formula & symmetry & system & method & remark & result \\
\hline
fourth TS on the aqueous pathway for F⁻-induced Si–O bond cleavage in the Si(OH)F$_2$–OSiH$_3$ cluster representing SiO$_2$ & - & 4 further explicit waters, etchant at 1 mol/L, associative path; at this point: H transfer & ωB97M-V/SMD//B3LYP-D4 & - & WBI(Si–O_leaving) 0.44; IAO atomic charge at the Si centre 1.92 e; IAO-derived partial atomic charge on the O being displaced -0.93 e \\
hydroxyl-covered monoclinic HfO$_2$(001) with 7.6 bridged OH groups per nm² & - & band of the antisymmetric Hf-O stretch of O bonded to three Hf (the 3rd highest in wavenumber of 3 such; one mode per cell) at the reacting site after the step O-H* + O-HfCl3* → (O)2HfCl2* + HCl (earlier: HfCl4 binds at O-H and loses Cl as HCl; one surface proton had also moved), A$_{cell}$ = 1.1 nm² & r2SCAN+rVV10 & such values missed their lab check in r2SCAN+rVV10; the product may have lower forms; less sure, as it couples to atoms that were held & vibrational frequency in the harmonic approximation 599 cm⁻¹ \\
migration of the complex of substitutional Si and a vacancy on Ru sites along the Σ3 (112) symmetric tilt grain boundary about [1$\bar{1}$0] in CsCl-structured RuAl & - & - & DFT-PBEsol & not checked against measurements; the defect's lowest form includes an antisite, and might come apart; a path might leave an antisite behind & activation energy for migration along [1$\bar{1}$0] 2.37 eV; activation energy for migration along [11$\bar{1}$] 2.86 eV \\
reactant complex of the gas-phase oxidative addition Ru(cod)(CO)2 + HCl → RuH(cod)Cl(CO)2 & - & singlet; cod: 1,5-cyclooctadiene & PBE0-D3(BJ)//ωB97X-D3(BJ) & not checked against measurements & enthalpy minus the summed enthalpies of the isolated reactants, all at 298 K -35.9 kJ mol⁻¹ \\
the reaction SiH3Cl* → SiH2Cl* + H* on Si-terminated tetragonal MoSi2(112) precovered with 6.5 Br per nm² & - & 1.24 nm² cell & optB88-vdW//rev-vdW-DF2 & the same calculation in rev-vdW-DF2 missed its lab check on clean surfaces' barriers; the layer has a lower arrangement that the search missed; the barrier may be too high, as the path starts above the reactants' lowest state; the surface itself rearranges; the layer rearranges into a higher form than its reference, and a lower one may exist & transition-state energy relative to the gas-phase reactant 0.65 eV \\
amorphous HfF$_4$ & - & ligand transfer F* + HI → I* + HF, which hands I to a top Hf atom (originally bonded to 6 F), A = 1.39 nm² per surface cell & r2SCAN+rVV10 & not checked against measurements; one site of one small amorphous model & adsorption energy of the unreacted molecule (negative = exothermic) -0.50 eV; E$_{rxn}$, isolated reactants to isolated products 0.30 eV; energy of the adsorbed product state with respect to the separated reactants -0.22 eV; desorption energy of the gaseous reaction product 0.52 eV \\
near-interface H interstitial at Si$_3$N$_4$ on GaN(1$\bar{1}$00) & - & 0.0 Å from interface 2 on the GaN side, binds 1 N when charged +1 and 1 Si when charged -1 & DFT-HSE06 & one site in one model; the defect moves or rebonds away from this site; the H stays a proton, with its electrons on the stack's own atoms & net spin polarization N↑ − N↓ in charge state 0 1 μ_B; H–N bond length, the shortest bond of the H atom, in charge state 0 1.024 angstrom; IAO-based partial atomic charge on H at total charge 0 0.29 e; maximum on-site spin moment from Hirshfeld partitioning, on Ga, charge state 0 0.40 μ_B \\
In-Ga-Zn oxide (amorphous, 5:1:3 metal atomic ratio) & - & Ga atom (with a share of the trapped electrons; neighbours O at 1.84, 1.92 and 1.98 Å; nearest metal In at 2.86 Å; 1.84 Å from the defect) at an O vacancy holding one H (charge -1; as H on metal; the missing O was bonded to 2 In, 1 Ga and 1 Zn; nearest metals Ga at 1.8 Å, In at 2.1 Å, In at 2.2 Å, Zn at 2.2 Å and In at 3.5 Å) & r2SCAN ΔSCF & not checked against measurements; a learned potential made the glass; it may ionize in a larger cell; metals trap two of the electrons, and in HSE06 such forms are almost never as stable as charge +1; without the cell's charged background, about 0.2 eV higher per unit of positive charge & ΔBE(Ga 2p) relative to the Ga mean in the defect-free film -0.49 eV \\
Ag at the Σ5 twist boundary on the (001) plane of bcc Mo & - & Mo-site substitution, solute areal density 2.01 nm⁻² & PBEsol + Landauer transport & the same calculation in r2SCAN missed its lab check on pure metals' clean boundaries; may not be converged & segregation-induced change in GB specific resistance 0.14 fΩ m²; resistance–area product (RA) 1.21 fΩ m²; mean electron reflectance 60.6 %; G/A (Landauer) 0.5018 ×10¹⁵ S/m² \\
tetragonal zirconium trialuminide (Al$_3$Zr) & I4/mmm, No. 139 & freestanding 1.08-nm-thick (001)-oriented thin film, D0₂₃ structure, 7 atomic layers, Al-terminated on both faces with the cut 2.14 Å above the next Al/Zr layer, 300 K, current along [110] & DFT-r2SCAN & not checked against measurements & G$_{ball}$/W (ΔE$_F$ = -0.2 eV) 8.02 G₀/nm; G$_{ball}$/W (ΔE$_F$ = -0.1 eV) 8.23 G₀/nm; G$_{ball}$/W (ΔE$_F$ = +0.1 eV) 7.28 G₀/nm; G$_{ball}$/W (ΔE$_F$ = +0.2 eV) 7.47 G₀/nm \\
fluorinated α-Al$_2$O$_3$ (0001) surface with an F coverage of 15.3 nm⁻² & - & ligand transfer F* + Al(C2H5)3 → C2H5* + AlF(C2H5)2, which hands C2H5 to a top Al atom (originally bonded to 3 O and 3 F), A = 1.37 nm² per surface cell & ωB97M-V//r2SCAN+rVV10 & not checked against measurements & adsorption energy of the unreacted molecule (negative = exothermic) -0.62 eV; energy of the separated products relative to the separated reactants, in the most stable surface configuration found 0.95 eV \\
Al(CH3CH(CH2)CH3)2(CH2CHCH2) adsorbed on Al-terminated NiAl(100) & - & - & rev-vdW-DF2 & this method missed its lab check & adsorption energy, with more negative values meaning stronger binding -3.05 eV; formation energy, ΔE$_{form}$, using solid Al, CH$_4$ gas and H$_2$ gas as references 5.43 eV \\
Co(tmeda) adsorbed on Al/Co-terminated CoAl(110) precovered with 5.5 AlCl per nm² & - & 0.91 nm² cell, tmeda: tetramethylethylenediamine & RPBE//rev-vdW-DF2 & the same calculation in rev-vdW-DF2 missed its lab check on clean surfaces; an adsorbed state may be short-lived & formation energy referenced to solid Co and gas-phase CH$_4$, NH$_3$ and H$_2$ 7.92 eV \\
SiO$_2$/GaN (polar faces) & - & Si atom (bonded to 3 O at 1.58 to 1.60 Å and 1 F at 1.68 Å; bonded to the added F; 2.0 Å into the amorphous SiO2 from the interface at the Ga face (0001) of GaN) at an O vacancy with added F (charge 0; spin moment 1 μB; 1.0 Å into the amorphous SiO2 from the interface at the Ga face (0001) of GaN) in a stack & PBEsol ΔSCF on HSE06 geometries & atoms' shifts narrowly missed their lab check; one small model of the interface; the mean of any spin-split line; the frozen core made Si's shifts 12% too large in test molecules & ΔBE(Si 2p) vs. the interior mean of defect-free amorphous SiO$_2$ 0.16 eV \\
orthorhombic titanium monosilicide (TiSi) & Pnma, No. 62 & vacancy-mediated migration of Al, replacing silicon, paired with a silicon vacancy, axes b < c < a, rich limits from the pure elements or spontaneous vacancy formation, competing compounds not considered & optB86b-vdW on r2SCAN geometries & the same calculation in r2SCAN missed its lab check; diffusion in real samples may be far faster & Ti-rich activation energy for diffusion via equilibrium vacancies 4.08 eV; Si-rich activation energy for diffusion via equilibrium vacancies 5.63 eV \\
N-covered Ru(10$\bar{1}$0) at a coverage of 1.1 N atoms/nm², starting from the clean surface & - & reaction N(g) → N(surface), A = 0.92 nm² per surface cell & rev-vdW-DF2//r2SCAN+rVV10 & r2SCAN+rVV10 missed its lab check; r2SCAN+rVV10's magnetism here may be an artefact & mean ΔE$_{rxn}$ from zero up to this coverage -5.90 eV \\
In-Ga-Zn oxide (amorphous, 3:1:1 metal atomic ratio) & - & In atom (bonded to 5 O and 1 H; to 5 O without the defect; 2.08 Å from the defect) at an O vacancy holding two H (charge 0; as two H on metals; the missing O was bonded to 3 In and 1 Zn; nearest metals In at 2.1 Å, In at 2.1 Å, Zn at 2.3 Å, In at 2.5 Å and Zn at 2.9 Å) & LAK on r2SCAN geometries & such values missed their lab check, which had only other elements; a learned potential made the glass & C_Q(¹¹⁵In) -196 MHz \\
h-BN & P63/mmc & B on N's site next to B on N's site, at the measured lattice, charge +1, spin 1/2, about Cs symmetry, nucleus: B with 2 N at 1.41 to 1.42 Å and 1 B at 1.62 Å, 1.62 Å from the atom with the most spin, mean of 2 alike & DFT-HSE06 & in a test radical the isotropic part was over 25% off the all-electron value & isotropic hyperfine parameter a for ¹¹B -11.7 MHz; b(¹¹B) (A∥ = a + 2b) -0.95 MHz \\
o-Hf$_{0.5}$Zr$_{0.5}$O$_2$(100)/a-SiO$_2$ heterostructure & - & Zr atom (bonded to 7 O at 2.10 to 2.27 Å; 2.8 Å from the defect's centre; 4.1 Å into the orthorhombic Hf0.5Zr0.5O2 from the interface) at interstitial H (charge +1; 3.9 Å into the orthorhombic Hf0.5Zr0.5O2 from the interface) in a stack & PBEsol ΔSCF on HSE06 geometries & atoms' shifts narrowly missed their lab check; one small model of the interface; the alloy is an ordered stand-in & change in the same atom's Zr 3d binding energy on introducing the defect 0.16 eV; Zr 3d ΔBE, initial-state part (with defect minus without, same atom) 0.19 eV; final-state contribution to the Zr 3d core-level shift relative to the same atom without the defect -0.03 eV \\
amorphous In-Ga mixed oxide with a molar In-to-Ga ratio of 2:1 & - & O atom (bonded to 2 In and 1 Ga; 3.75 Å from the defect) at interstitial H (charge +1; as a hydroxyl; nearest metals Ga at 2.2 Å, Ga at 2.5 Å, In at 2.7 Å, In at 2.8 Å and Ga at 2.8 Å) & DFT-r2SCAN & such values missed their lab check; a learned potential made the glass & ¹⁷O quadrupolar coupling constant C_Q 5.11 MHz; quadrupole asymmetry parameter η 0.50 \\
gas-phase dissociative electron attachment e⁻ + SnCl3(OEt) → SnCl3 + OEt⁻ & - & - & CCSD(T)//ωB97X-D3(BJ) & not checked against measurements & thermochemical threshold at 0 K 1.59 eV \\
amorphous Ga-Zn mixed oxide with a molar Ga-to-Zn ratio of 2:1 & - & Ga atom (bonded to 5 O; to 4 O without the defect; 3.75 Å from the defect) at an O vacancy (charge +2; the missing O was bonded to 2 Ga and 1 Zn; nearest metals Ga at 1.9 Å, Ga at 2.0 Å, Zn at 2.0 Å, Zn at 3.2 Å and Ga at 3.3 Å) & HSE06 on r2SCAN geometries & such values missed their lab check; a learned potential made the glass; includes a lasting rearrangement of the glass; the sign means little, as η is near 1 & ⁷¹Ga quadrupole coupling C_Q (eQV_zz/h) -14.2 MHz \\
adsorbed Bi monomer on the clean (0001) surface of beta-Si$_3$N$_4$ & - & no chemical reaction with the support & HSE06+D3(BJ)//r2SCAN+rVV10 & the same calculation in r2SCAN+rVV10 missed its lab check; the surface is metastable, as it has a lower form & adatom binding energy E$_b$, free-atom reference (positive = bound) 3.04 eV \\
amorphous Ga-Zn mixed oxide with a molar Ga-to-Zn ratio of 1:5 & - & O atom (bonded to 1 Ga and 2 Zn; to 1 Ga and 3 Zn without the defect; 2.85 Å from the defect) at an O vacancy holding two H (charge 0; as two H on metals; the missing O was bonded to 1 Ga and 3 Zn; nearest metals Ga at 1.8 Å, Zn at 2.0 Å, Zn at 2.7 Å, Zn at 2.8 Å and Zn at 3.1 Å) & DFT-r2SCAN & such values missed their lab check; a learned potential made the glass & ¹⁷O quadrupolar coupling constant C_Q 2.89 MHz; quadrupole asymmetry parameter η 0.30 \\
the reaction SiHI* → SiH* + I* on Co/Si-terminated CoSi2(110) & - & - & RPBE//rev-vdW-DF2 & not checked against measurements & Δ$_r$E for separately adsorbed species -0.73 eV \\
Pt atom adsorbed on the surface of a freestanding 1T-PtS$_2$ monolayer & - & - & rev-vdW-DF2 & not checked against measurements & defect formation energy in the neutral charge state, with the Pt chemical potential set by fcc Pt 2.35 eV; defect formation energy in the neutral charge state, Pt-rich limit 2.35 eV; defect formation energy in the neutral charge state, S-rich limit 3.34 eV \\
PF$_3$-precovered Ir(111) (2.9 PF$_3$ per nm²) with adsorbed HCOO & - & lateral cell area: 1.03 nm² & rev-vdW-DF2 & - & net charge of the adsorbed species by Bader analysis -0.48 e; ΔΦ (after minus before adsorption) -0.30 eV; upper end of the adsorbate's harmonic vibrational spectrum 2971 cm⁻¹ \\
Ge(111), with one H on each top Ge atom & - & etch step (*Ge)SiH(OH)2 → *GeH + Si(OH)2(g) (Si(OH)2 leaving), 1.25 nm² cell & r2SCAN+rVV10 & - & shift in the out-of-plane dipole per cell relative to the pre-step surface (positive toward vacuum, after reaction and loss of any volatile product) 0.23 e Å \\
In-Ga-Zn oxide (amorphous, 3:2:1 metal atomic ratio) & - & In atom (bonded to 5 O; 3.00 Å from the defect) at interstitial H (charge -1; as H on metal; nearest metals Ga at 1.6 Å, Ga at 2.9 Å, In at 3.0 Å, Zn at 3.5 Å and Ga at 3.5 Å) & HSE06 on r2SCAN geometries & such values missed their lab check, which had only other elements; a learned potential made the glass; usually not the lowest form at this charge; the sign means little, as η is near 1 & C_Q(¹¹⁵In) -218 MHz \\
La-doped antipolar orthorhombic Pbca ZrO$_2$ with 6.25% La on the cation sites and 1.56% charge-compensating O vacancies on the O sites & - & on a (001) polar-phase template at -3% epitaxial strain, in its own energetically favored orientation, one Zr$_{30}$La$_2$O$_{63}$ quasirandom configuration & DFT-r2SCAN & not checked against measurements & total energy difference with respect to the Pca2_1 ferroelectric film -65.6 meV per formula unit \\
an extra Ag atom in amorphous SiOCN with 11% H & - & charge 0, mean over cells & DFT-r2SCAN & the glass is a bond-switching model & Bader charge of Ag in the initial state of the migration 0.08 e; initial-state total magnetic moment for migration 1 μ_B; Ag nearest-neighbor distance before migration 2.47 angstrom; strain energy of the amorphous host at the initial state of the hop 0.77 eV \\
gaseous AsMe2(NEtMe) & - & name: (ethylmethylamino)dimethylarsine & G0W0@ωB97X-D3(BJ)//ωB97X-D3(BJ) & - & negative of the energy of occupied level 1 relative to vacuum, counted from the highest, degenerate levels grouped 8.2 eV; negative of the energy of occupied level 2 relative to vacuum, counted from the highest, degenerate levels grouped 8.9 eV; negative of the energy of occupied level 3 relative to vacuum, counted from the highest, degenerate levels grouped 11.2 eV; negative of the energy of occupied level 4 relative to vacuum, counted from the highest, degenerate levels grouped 11.6 eV; negative of the energy of occupied level 5 relative to vacuum, counted from the highest, degenerate levels grouped 12.4 eV; negative of the energy of occupied level 6 relative to vacuum, counted from the highest, degenerate levels grouped 13.0 eV \\